the reaction TiCpCl3(g) + 7 SiH3Cl(g) → TiSi2(s) + 5 SiCl2(g) + 5/2 C2H2(g) + 21/2 H2(g) / RPBE//rev-vdW-DF2 (remark: this method missed its lab check, putting depositions too far uphill) / reaction energy (electronic): 12.04 eV / ΔG_rxn (200 °C, each gas at 1 bar): 4.97 eV / ΔG_rxn (300 °C, each gas at 1 bar): 3.67 eV / ΔG_rxn (400 °C, each gas at 1 bar): 2.36 eV
trivanadium silicide in Pm-3n, No. 223, V lattice sites left vacant at random, 6.2 per 100 lattice sites, or 8% of the V sites, begun with parallel moments, atoms at rest, averaged over directions / PBEsol + Kubo-Greenwood / spin-resolved residual resistivity for spin aligned with the starting magnetization: 210 μΩ·cm / ρ_0↓ (↓ = spin antiparallel to the starting moments): 210 μΩ·cm
amorphous oxide with a metal composition of In:Ga:Zn = 3:2:1, O atom (bonded to 3 In and 1 Zn; 3.76 Å from the defect) at interstitial H (charge -1; as a hydroxyl; nearest metals In at 2.4 Å, Zn at 2.4 Å, In at 2.5 Å, Ga at 2.6 Å and In at 3.1 Å) / LAK on r2SCAN geometries (remark: such values missed their lab check; a learned potential made the glass; metals trap two of the electrons, and in HSE06 such forms are almost never as stable as charge +1) / ¹⁷O NMR quadrupolar coupling parameter C_Q: -3.31 MHz
4H-carborundum, Be dopant on a Si site paired with O at an interstitial site, 4H polytype, charge 0, Cs symmetry / DFT (r2SCAN) / length of the Be–O bond at the defect center in a supercell of 96 lattice sites with single-k-point sampling: 1.496 Å / net μ_spin: 0 Bohr magnetons
SiO2 on 4H-SiC(0001) and (000-1), Si dangling bond (backed by three C) with P in place of the Si (charge +1; spin moment 1 μB; 0.9 Å into the 4H-SiC from the interface at the Si face (0001) of 4H-SiC; nearest its centre are P at 0.0 Å, C at 1.8 Å and C at 1.8 Å) in a stack / PBEsol on HSE06 geometries (remark: atoms' shifts narrowly missed their lab check; one small model of the interface) / defect-induced C 1s XPS binding energy shift in the initial-state approximation for an atom located 1.8 Å from the center of the defect, ranked 3rd of the 3 types there in descending order of value: 1.34 eV / defect-induced C 1s BE shift without final-state effects (one atom 1.8 Å from the defect center, 2nd highest signed value of the 3 site types there): 1.45 eV / initial-state C 1s core-level shift (CLS) in binding energy due to the defect for a single atom at 1.8 Å from its centre (highest in value of 3 inequivalent sites there): 1.54 eV / defect-induced Si 2p core-level binding energy shift (initial-state approximation, mean of 3 atoms at 3.0 Å from the defect centre, lower-valued of 2 groups there): 0.56 eV / defect-induced initial-state Si 2p binding-energy shift averaged over 2 atoms 3.0 Å from the defect center (higher-valued of 2 site types at that distance): 0.64 eV / mean defect-induced chemical shift of the silicon 2p binding energy (initial state, 2 atoms at 3.1 Å from the defect centre): 0.60 eV
monoclinic zirconium(IV) oxide in P21/c, No. 14, Nb dopant on a Zr site paired with F at an interstitial site, charge +1, spin 1/2, about C1 symmetry, nucleus: O with 3 Zr at 2.07 to 2.17 Å and 1 O at 2.25 Å, 2.25 Å from the atom with the most spin / hybrid DFT (HSE06) (remark: a lower, rearranged state exists) / local p-channel spin population (PAW-sphere projection): 0.155 electrons
MgZnO2 in Pmc21, No. 26, F at an interstitial site, an ordered alloy / DD-RSH-CAM (remark: a lower state may be missing; the guest may have taken a host atom's site; this method missed its lab check) / highest thermodynamically stable charge state: 1 e
SiMe3Cl adsorbed on amorphous Ta2O5 with 4.7 OH per nm², coverage 0.79 per nm², intact / r2SCAN+rVV10 (remark: one small patch, and a learned potential made the glass; the surface is metastable, as it has a lower form; at best metastable, as a reacted form is lower in r2SCAN+rVV10) / closest H···Cl hydrogen-bonding contact, surface O-H as donor: 2.44 Å / largest change in silicon-chlorine bond length on adsorption: 0.048 Å / largest change in silicon-carbon bond length on adsorption: -0.010 Å
GaAlAs2:Te (P-4m2, [Te] = 3.4×10²⁰ cm⁻³, 1.56% of As sites), ordered alloy, periodic array of neutral dopants, at the undoped r2SCAN lattice, no spin-orbit coupling / LAK on r2SCAN geometries (remark: not checked against measurements) / rigid-band Fermi level above the CBM of the pristine host at the same electron density: 0.314 eV / electronic density of states at E_F from the undoped band structure, rigidly filled with the same number of conduction electrons: 3.6e+21 per eV per cm³
hydroxylated α-cristobalite SiO2(101) (single silanols, 4.9 OH/nm²), band of the bend of OH bonded to Si (mixed with the Si-O stretch of OH bonded to Si; 2 modes per cell) at the reacting site before the step O-HfBr3* + NH3 → O-HfBr2(NH2)* + HBr (earlier: HfBr4 binds at O-H and loses Br as HBr), 1.6 nm² cell / HSE06-D3(BJ) (remark: such values missed their lab check in r2SCAN+rVV10) / intensity-weighted average harmonic wavenumber: 899 1/cm
Al(C2H5)3 adsorbed on Al-terminated γ-TiAl(110) precovered with 8.8 CH3 per nm², 1.37 nm² cell / RPBE//rev-vdW-DF2 (remark: the same calculation in rev-vdW-DF2 missed its lab check on clean surfaces; the surface itself rearranges; the layer has a lower arrangement that the search missed; the search may have missed a lower arrangement of the layer; may include a further rebuilding of the surface; the layer is metastable) / adsorption energy E_ads (negative = bound): 0.92 eV
Mo3Al in Pm-3n, No. 223, freestanding NW (wire axis ∥ [110], D = 0.44 nm), 7 atoms per repeat, as Al2Mo5 / PBEsol on rescaled r2SCAN geometries (remark: not checked against measurements) / formation energy per atom relative to the bulk compound at 0 K (chemical potential of excess atoms taken from aluminum metal): 2.601 eV per atom / nominal-area surface energy γ (0 K, excess atoms at the chemical potential of bulk Al metal): 3.06 J/m^2
the aqueous oxidation of the Ge-Si bond of GeH(SiH3)2-SiH3 (a cluster model of SiGe) by H2O2 with F⁻, 3 further explicit waters, etchant at 1 mol/L, its parts already together, multistep oxidation / PBE0-D3(BJ)/SMD//B3LYP-D4 (remark: this method missed its lab check) / Gibbs free energy of the reactant complex relative to the separated reactants at 25 °C: 25.7 kJ mol⁻¹ / free energy of the Si–F bond-forming transition state TS1 relative to the isolated reactants at 25 °C: 49.1 kJ mol⁻¹ / G(intermediate) − G(separated reactants) with the bond still intact at 25 °C: 37.4 kJ mol⁻¹ / Gibbs energy of the second transition state relative to the separated reactants (Ge-O forms, Si-O forms, Ge-Si breaks, O-O breaks and H transfer, 25 °C): 89.8 kJ/mol / ΔG(separated reactants → product complex) at 25 °C: -374.1 kJ mol⁻¹
aluminium nitride, Hf dopant on an Al site paired with a N interstitial, charge +1, spin 1/2, about C1 symmetry, nucleus: Al with 4 N at 1.80 to 1.86 Å, 1.8 Å from the atom with the most spin / r2SCAN on HSE06 geometries (remark: the isotropic part lacks core polarization) / isotropic component of the aluminum-27 hyperfine interaction: -7.57 MHz / axial part b of the aluminum-27 hyperfine interaction (A∥ = A_iso + 2b): 1.83 MHz
initially bare ZrN (100) (7.2 nm⁻² N → O), removal of one surface atom as NO(g), 0.84 nm² cell / r2SCAN+rVV10 (remark: not checked against measurements; an upper bound) / energy of removal at the most favourable site found, using surface ligands where any are needed: 9.59 eV
gaseous PO2Br, name: bromodioxophosphorus / G0W0@ωB97X-D3(BJ)//ωB97X-D3(BJ) (remark: not checked against measurements) / vertical ionization energy from occupied level 10 (counted from the HOMO, degenerate levels as one): 26.5 eV / vertical ionization energy from occupied level 11 (counted from the HOMO, degenerate levels as one): 31.3 eV / vertical ionization energy from occupied level 12 (counted from the HOMO, degenerate levels as one): 32.8 eV
cation-codoped polar orthorhombic ZrO2 containing Mg (3.12% of cation sites) and W (3.12% of cation sites), stress-free, one quasi-random Zr30MgWO64 cell, uniform polarization reversal with the polar and spacer layers swapping roles / DFT (PBEsol) (remark: not checked against measurements) / energy of the switched state relative to the initial state, with the dopant sites unchanged: -1.1 meV per formula unit / half the switched polarization along c: 53.4 μC/cm²
one H atom filling a monovacancy 4.5 Å beneath the Ti(0001) surface, H sits at the side of the vacancy, whose formation is included / rev-vdW-DF2 (remark: this method missed its lab check on pure metals; magnetic, but relaxed without spin) / substitution energy of H for Ti, H from gaseous ½ H2, Ti returned to solid Ti: 1.31 eV
gaseous Hf(NMe2)3(O2CH), name: tris(dimethylamido)(formato)hafnium / binary-encounter-Bethe (BEB) theory on Hartree-Fock orbitals with an ωB97M-V threshold (remark: not checked against measurements) / k_iz (Maxwellian, T_e = 2 eV): 9.4e-16 m³/s / k_iz (Maxwellian, T_e = 3 eV): 6.4e-15 m³/s / k_iz (Maxwellian, T_e = 5 eV): 3.9e-14 m³/s / k_iz (Maxwellian, T_e = 10 eV): 2e-13 m³/s
amorphous In-Ga-Zn oxide (In:Ga:Zn = 5:1:3), Zn atom (bonded to 4 O at 1.90 to 2.01 Å), defect-free, quenched sample 6 / DFT (r2SCAN) (remark: such values missed their lab check; a learned potential made the glass) / ⁶⁷Zn quadrupolar coupling constant C_Q: -19.6 MHz / quadrupolar asymmetry parameter η_Q: 0.66
Pca2₁ Hf0.75Zr0.25O2 with 12.5% Sc on cation sites, compensated by vacancies on 3.12% of O sites, stress-free, one quasi-random Hf21Zr7Sc4O62 cell, single domain, axis 1 the long one and 3 along the polarization as counted from fluorite / hybrid DFT (HSE06) (remark: not checked against measurements; functionals disagree widely) / piezo coefficient d33: -0.4 pm/V / d33,f of a substrate-clamped film along the c axis: -1.29 pm/V
ferroelectric Pca2_1 HfO2(001) film sandwiched between Ti-terminated TiB2(0001) electrodes under short-circuit conditions, 8 cation planes thick, AlB2-type TiB2 strained to fit the film, abrupt single-domain model, polarization counted from cubic fluorite, planes counted from the interface that the polarization points away from / r2SCAN+rVV10 (remark: not checked against measurements) / cation–anion polar displacement along the film normal in cation plane 2: 0.26 Å / cation–anion polar displacement along the film normal in cation plane 3: 0.27 Å / cation–anion polar displacement along the film normal in cation plane 4: 0.27 Å / cation–anion polar displacement along the film normal in cation plane 5: 0.27 Å / cation–anion polar displacement along the film normal in cation plane 6: 0.27 Å / cation–anion polar displacement along the film normal in cation plane 7: 0.26 Å
oxygen vacancy close to the interface between amorphous Al2O3 and (-201) β-Ga2O3, 1.4 Å into the amorphous Al2O3 from interface 1, at a site bonded to 3 Al / hybrid DFT (HSE06) (remark: one site in one model; a lower structure may be missing; this method missed its lab check) / ε(+2/0) above the β-Ga2O3 valence band maximum: 3.83 eV / transition level below conduction band of β-Ga2O3 (+2/0): 0.36 eV / ε(+2/0) − E_VBM, a-Al2O3: 3.15 eV / depth of the (+2/0) defect level below the conduction band edge of amorphous Al2O3: 2.29 eV
the aqueous cleavage of the Si-C bond of Si(OH)3-CH3 (a cluster model of a low-k organosilicate) by F⁻, 1 further explicit water, etchant at 1 mol/L, associative path / DLPNO-CCSD(T)/CBS//B3LYP-D4 plus ωB97M-V/SMD solvation (remark: this method missed its lab check; with so few waters the separated reactants lie too high, so the etchant seems too reactive) / Gibbs free energy of the reactant complex relative to the separated reactants at 25 °C: -10.6 kJ mol⁻¹ / free energy of the Si–F bond-forming transition state TS1 relative to the isolated reactants at 25 °C: 14.6 kJ mol⁻¹ / ΔG_IM relative to the sum of the isolated reactants (adduct intermediate, T = 25 °C): 5.9 kJ mol⁻¹ / second transition-state free energy at 25 °C for silicon–carbon bond cleavage with 2 hydrogen transfers, referenced to infinitely separated reactants: 122.8 kJ mol⁻¹ / ΔG(separated reactants → product complex) at 25 °C: -100.7 kJ mol⁻¹
ScAl in Pm-3m, No. 221, freestanding 1.43-nm-thick (110)-oriented thin film, 6 atomic layers, 300 K, current along [1-10] / PBEsol on rescaled r2SCAN geometries (remark: not checked against measurements) / ballistic electrical conductance per unit transverse length: 6.55 G₀/nm / Sharvin conductance per unit cross section G_Sh/A: 0.357 ×10¹⁵ S/m² / ballistic conductance per area normalized to the bulk value: 0.937 / σ/σ_bulk (same constant τ): 0.735
MgO in Fm-3m, B on Mg's site next to Li on Mg's site, charge 0, Cs symmetry, local vibrational mode: the 3rd highest of 4, mostly of atoms other than the defect's B and Li / HSE06 at r2SCAN's lattice (remark: its lab check passed, but had no case like this) / harmonic vibrational frequency: 870 1/cm
H-passivated Si(111), reaction Si(SiH3)4(g) + H* → Si(SiH3)3* + SiH4(g) (exchange with a surface group; the two bonds swap partners) at a surface Si atom, 1.15 nm² cell / HSE06-D3(BJ)//r2SCAN+rVV10 (remark: not checked against measurements) / E_ads before reaction (negative = bound): -0.54 eV / reaction energy with both reactants and products at infinite separation: -0.67 eV / ΔE_rxn from the separated reactants to the adsorbed products, prior to desorption: -0.86 eV / product desorption energy: 0.19 eV
amorphous indium gallium oxide with an atomic In:Ga ratio of 1:1, O atom (bonded to 3 In at 2.04 to 2.14 Å), defect-free, quenched sample 5 / DFT (r2SCAN) (remark: such values missed their lab check; a learned potential made the glass) / ¹⁷O NMR quadrupolar coupling parameter C_Q: 6.52 MHz / quadrupolar asymmetry parameter η_Q: 0.07
gaseous SiCl(SH), name: chloro(sulfanyl)silicon / binary-encounter-Bethe (BEB) theory on G0W0 levels//ωB97X-D3(BJ) (remark: not checked against measurements) / electron-impact total ionization cross section (TICS) at 10 eV: 0.0882 Å² / electron-impact total ionization cross section (TICS) at 12 eV: 0.711 Å² / electron-impact total ionization cross section (TICS) at 15 eV: 2.41 Å² / electron-impact total ionization cross section (TICS) at 20 eV: 5.30 Å² / electron-impact total ionization cross section (TICS) at 30 eV: 8.83 Å² / electron-impact total ionization cross section (TICS) at 50 eV: 11.1 Å²
TiF4 + BBr3 → TiBrF3 + BBr2F (gas-phase ligand exchange) / PW6B95-D3(BJ)//ωB97X-D3(BJ) (remark: not checked against measurements) / enthalpy change from reactants to products at 298 K: -43.6 kJ mol⁻¹
the reaction SiFI* → SiF* + I* on Si-terminated Mo5Si3(110) / rev-vdW-DF2 (remark: this method missed its lab check) / barrier height from the adsorbed reactant to the transition state: 0.27 eV
initially unpassivated iridium (100) surface with bromine adsorbed to an areal density of 13.6 atoms/nm², reaction HBr(g) → Br(surface) + 1/2 H2(g), 1.18 nm² cell / RPBE//r2SCAN+rVV10 (remark: r2SCAN+rVV10 missed its lab check; a rebuilt layer, which a real surface needn't reach) / mean reaction energy between zero coverage and this coverage: -0.15 eV